{"formula": "ScZr2N2", "sg": "Immm", "case": "(103) surface", "xc": "r2SCAN meta-GGA", "ΔE_ads of undissociated NH3 at the r²SCAN level [eV]": -0.88}
{"formula": "Sc3Sb2S", "sg": "#164", "case": "(10-12)-oriented surface", "xc": "r2SCAN meta-GGA", "ΔE_ads of undissociated NH3 at the r²SCAN level [eV]": -1.08}